Simulation summary

KMg4Sb3 (R-3m)
functional: evGW0@r²SCAN
computed bandgap: 1.51 eV

Ba3Hf2PbO9 (P-3m1)
functional: SevenNet-l3i5 (machine-learned potential)
volume: 15.3 Å³ per atom

YPd₅Te (yttrium palladium telluride) (P4/mmm, tetragonal)
functional: DFT (PBEsol)
B0: 139 GPa

Nb₄CN₃ (P2/m, monoclinic)
functional: r²SCAN+SOC
DOS near EF (about ±0.2 eV): 0.329 states/eV per atom